ordered In0.25Ga0.75P0.5As0.5 (P3m1, trigonal), pressurized to 1 GPa by GGA-PBEsol (remark: without LO-TO splitting) → highest Γ-point phonon frequency 368 cm-1
Hg4BeS4Se (R3m) by MACE-MPA-0 (machine-learned potential) (remark: without LO-TO splitting) → highest Γ-point phonon frequency 522 cm-1
AgZnSH (R-3m) by r²SCAN (remark: without LO-TO splitting) → highest Γ-point phonon frequency 1494 cm-1
radium selenide (Fm-3m, cubic), in the unit cell of RaTe by GGA-PBEsol (remark: without LO-TO splitting) → highest Γ-point phonon frequency 54 cm-1